First-principles data

clean Co(0001) surface, (dimethylamino)trimethylsilane adsorbed, 0.84 nm² periodic slab model by r²SCAN+rVV10 => shortest adsorbate–surface N–Co distance (N of the adsorbate, Co of the surface) 2.25 Å, maximum relative elongation of the molecule's Si–N bonds on adsorption 5 %, Bader net charge of the adsorbate -0.02 e